Calculated properties

With r2SCAN+rVV10, we obtain for the reaction W-O + HF → W-F + H-O of one molecule with one W-O bond in non-crystalline WO$_{3}$ (at one 1.71 Å bond picked for a low transition state, with the attacked W bonded to 5 O, and the leaving O to 1 W, in the product) (remark: a learned potential made the glass; other bonds change too; its cells are open ones, with large voids; the attacked bond doesn't fully break) a distance from the attacked W to the leaving O of 1.87 Å, a distance from the attacked W to the molecule's F of 2.21 Å, a distance from the molecule's F to the transferred H of 2.56 Å and a distance from the leaving O to the transferred H of 0.97 Å.